DFT results

## Bi2Rb3CsO5 (Cm)
r2SCAN meta-GGA results
effective electron mass at 7° to the [101] direction: 0.83 mₑ
effective electron mass at 8° to the [10−1] direction: 1.4 mₑ
effective electron mass in the b direction: 3.9 mₑ

## PuAc2Na3Te6 (C2/m)
r²SCAN+rVV10 results
Pu spin moment magnitude (with SOC): 4.81 μ_B
total spin magnetic moment with spin-orbit coupling: 4.87 μB per formula unit

## W2La2C3 (C2/m)
r2SCAN meta-GGA results
spectral extent of optical hyperbolicity: 0.00 eV
average interband ε₂ between 800 and 2500 nm: 31

## CrP2F (Cmcm)
r2SCAN meta-GGA results
Vzz(F): 10.2 ×10²¹ V/m²
fluorine electric field gradient (EFG) asymmetry parameter: 0.71